DFT results

Crystal	Space group	System	Theory	Remark	Density of states within about 0.4 eV of the Fermi level [states/eV per atom]
HfTaC2	R-3m	Cl substituting for C, 1 in 14	PBEsol	-	0.254
LiCdC12	P6/mmm	Pb substituting for Cd, 1 in 4	vdW-DF-cx	-	0.212
Sn2Si4C5Ge	P3m1	substitutional bismuth on the silicon site (site 4 of 4), 25% Bi	r2SCAN	-	0.055
alpha-Sn	-	-	optB88-vdW	doubtful	0.102